With DFT (r2SCAN), we obtain for VMo₂Si in P4₂/mmc an energy of formation of -0.43 eV per atom. Calculations on La₂IrGe₃ in Pmm2 with DFT (r2SCAN) yield a plasma frequency of 2.49 eV, a rms Fermi velocity of 3.24 ×10⁵ m/s, a resistivity times mean free path of 28.1 ×10⁻¹⁶ Ω m², a lowest plasma frequency of 1.86 eV, a highest plasma frequency of 3.02 eV and a resistivity times mean free path along best axis of 20.8 ×10⁻¹⁶ Ω m². With hybrid DFT (HSE06), we obtain for CaLaNiFeO₆ in Pc a calculated least direct gap of 0.88 eV. With r²SCAN+rVV10, we obtain for Sc₄HfSb₅ in Immm a mean Bader basin volume (Sc) of 12.1 Å³, a mean Bader basin volume (Hf) of 16.2 Å³ and a mean Bader basin volume (Sb) of 36.7 Å³.